compound & case & functional & remark & result \\
\hline
β-Si₃N₄(0001) surface with 6.0 NH₂ and 6.0 NH groups per nm² & Cl atom (in Cl4Si2; bonded to Si; one of 4 alike) of the adsorbed product of the step N-Si(SiCl3)Cl2* + H → N-Si(SiCl3)Cl* + HCl (earlier: Si2Cl6 binds at N-H and loses Cl as HCl; SiCl3 = trichlorosilyl), coverage 0.67 per nm² & r2SCAN+rVV10 & the product may have lower forms & d_Cl-Si 2.04 Å; height along the surface normal, measured from the adsorbate-free slab's topmost heavy atom 5.0 Å \\
bare zinc-blende ZnS(110) & Cl atom (bonded to Si, and to Zn of the surface) of intact adsorbed SiMe3Cl, coverage 0.82 per nm² & r2SCAN+rVV10 & - & d_Cl-Si 2.13 Å; interatomic distance of the Cl-Zn bond (adsorbate to substrate) 2.55 Å; height along the surface normal, measured from the adsorbate-free slab's topmost heavy atom 1.7 Å \\
adsorbate-free Pd(111) & Cl atom (in ClSi; bonded to Si) of reacted Si2Cl6 (split into Cl3Si (on Pd), 2 × Cl (on Pd) and ClSi (on Pd)), coverage 0.95 per nm² & r2SCAN+rVV10 & other products may be lower & d_Cl-Si 2.02 Å; height along the surface normal, measured from the adsorbate-free slab's topmost heavy atom 3.6 Å \\
chlorine-passivated Si₀.₅Ge₀.₅(100)-2×1 surface (one Cl on each dimer atom) & surface Cl atom (bonded to Si of the adsorbate; 2.4 Å above the adsorbate-free surface's top heavy atom) beside reacted trisilylamine (split into ClH8NSi3 (with Cl from the slab, with no bond to the surface) and H (on Ge)), coverage 0.82 per nm² & r2SCAN+rVV10 & one random arrangement of the alloy; other products may be lower & Cl–Si bond length to the adsorbate 2.07 Å \\